Simulation summary

PBEsol ΔSCF on r2SCAN+rVV10 geometries gives a Si atom (in a molecule with no bond to the surface; bonded to O and 3 C) of intact adsorbed SiMe3(OMe) on α-cristobalite SiO2(101) with 4.9 single silanols per nm² (coverage 0.61 per nm²) (remark: not checked against measurements) a core-level Si 2p3/2 binding-energy shift (relative to Si bonded to O and 3 C in gaseous SiMe3(OMe)) of 0.13 eV.